First-principles data

O vacancy with 2 neighboring O replaced by 2 N, near the a-SiO₂/a-InGaZnO₄ interface, at a depth of 0.3 Å in amorphous SiO₂ from interface 1
functional: r²SCAN
remark: one site in one model; a metastable level in HSE06; involves a charge at which two N have bonded as N2 or its anion; includes a wider rearrangement of the stack; an unsure charge correction; the same calculation in HSE06 missed its lab check
ε(+6/+5) − E_VBM, a-InGaZnO₄: 0.13 eV

substitutional magnesium (Mg_Al) near the interface in an amorphous Al₂O₃-on-InGaZnO₄ stack, both layers amorphous, d = 0.5 Å from interface 2 into a-Al₂O₃, local coordination 4 × O
functional: HISS
remark: one site in one model; involves a charge at which the stack's own anions bond to each other; the same calculation in HSE06 missed its lab check
ε(+1/-1) − E_VBM, a-InGaZnO₄: 1.67 eV